Calculated properties

formula	space group	case	method	distance between Ta and its 4 nearest As neighbours [angstrom]
zinc blende InAs	F$\bar{4}$3m	$\mathrm{Ta_{In}}$, charge +2	r2SCAN	2.49